Calculated properties

r2SCAN meta-GGA run on intermetallic Tc2Co(111) surface (Cmcm) finished: E_vac − EF = 4.37 eV
r2SCAN meta-GGA run on Cu3Ge (Pm-3m), (221) surface finished: E_vac − EF = 4.65 eV [experimental value: Cu3Ge (ε1, orthorhombic, Pmmn): work function 4.47 eV (film, epitaxial on c-plane sapphire, average, calibrated against HOPG, KPFM)]
r2SCAN meta-GGA run on AsCuLuO(101) surface (P4/nmm) finished: E_vac − EF = 3.20 eV
r2SCAN meta-GGA run on intermetallic ScTi(100) surface (Pbcm) finished: E_vac − EF = 2.90 eV
DFT-LDA run on Y4NiS3 (yttrium nickel sulfide) (R-3m), (01-18) facet, non-spin-polarized finished: E_vac − EF = 3.11 eV
r2SCAN+rVV10 run on intermetallic Ta3Ni7(102) surface (C2/m), non-spin-polarized finished: E_vac − EF = 4.65 eV
r2SCAN meta-GGA run on Sc4TaN5 (scandium tantalum nitride) (C2/m), (31-2) facet finished: E_vac − EF = 2.17 eV
r2SCAN meta-GGA run on CuGeNO(110) surface (Pmc2_1) finished: E_vac − EF = 5.61 eV
r2SCAN meta-GGA run on Sm2Mo2C3 (samarium molybdenum carbide) (C2/m), (20-1) facet finished: E_vac − EF = 2.51 eV
r2SCAN meta-GGA run on ScRhGe (Pnma), (210) surface finished: E_vac − EF = 4.25 eV
r2SCAN meta-GGA run on intermetallic Sc2Al(10-13) surface (P6_3/mmc) finished: E_vac − EF = 3.45 eV
r2SCAN meta-GGA run on Sc4Zn3Ga (R-3m), (01-18) surface finished: E_vac − EF = 3.95 eV
r2SCAN meta-GGA run on ZrTi2C (zirconium titanium carbide) (Cmmm), (100) facet finished: E_vac − EF = 4.02 eV
r2SCAN meta-GGA run on ClGe2La3(010) surface (Immm) finished: E_vac − EF = 3.16 eV
r2SCAN meta-GGA run on Mo7Tc (P4/mmm), (312) surface finished: E_vac − EF = 4.09 eV
r2SCAN meta-GGA run on LuCo3Be2 (P6/mmm), (11-21) surface finished: E_vac − EF = 4.14 eV
r2SCAN meta-GGA run on Nb4NiGe (niobium nickel germanide) (P4/mcc), (112) facet, non-spin-polarized finished: E_vac − EF = 4.11 eV
r2SCAN+rVV10 run on PrAl2Si2 (praseodymium aluminum silicide) (P-3m1), (10-13) facet finished: E_vac − EF = 4.22 eV
r2SCAN meta-GGA run on intermetallic Sr3Ag6Cd5(123) surface (Immm) finished: E_vac − EF = 3.30 eV
r2SCAN+rVV10 run on L10 MnGa (P4/mmm), (110) surface finished: E_vac − EF = 4.52 eV
r2SCAN+rVV10 run on B2 ScCu (Pm-3m), (221) surface finished: E_vac − EF = 3.35 eV
r2SCAN+rVV10 run on C36 Laves phase MgNi2(10-10) surface finished: E_vac − EF = 4.17 eV
r2SCAN meta-GGA run on W3Al2Si4 (tungsten aluminum silicide) (C2), (20-1) facet finished: E_vac − EF = 4.51 eV
r2SCAN meta-GGA run on intermetallic Sr2PdAl2(111) surface (C2/c) finished: E_vac − EF = 2.81 eV
r2SCAN meta-GGA run on Hf2AlSi (hafnium aluminum silicide) (Amm2), (110) facet finished: E_vac − EF = 4.43 eV
r2SCAN meta-GGA run on LuRu2Si2 (lutetium ruthenium silicide) (I4/mmm), (105) facet finished: E_vac − EF = 3.91 eV
r2SCAN meta-GGA run on intermetallic CaPdSn2(010) surface (Cmcm) finished: E_vac − EF = 3.00 eV
r2SCAN meta-GGA run on intermetallic Sc3TiNi4(103) surface (P4/mmm), non-spin-polarized finished: E_vac − EF = 3.56 eV
r2SCAN meta-GGA run on intermetallic Sr2CuGa3(110) surface (Fmmm) finished: E_vac − EF = 3.50 eV
r2SCAN meta-GGA run on intermetallic Zr3Rh5(110) surface (Cmcm) finished: E_vac − EF = 3.65 eV
r2SCAN meta-GGA run on Ta2C (P-31m), (10-10) surface finished: E_vac − EF = 3.49 eV
r2SCAN meta-GGA run on Ti2TaGe2 (titanium tantalum germanide) (P4/mbm), (201) facet finished: E_vac − EF = 4.46 eV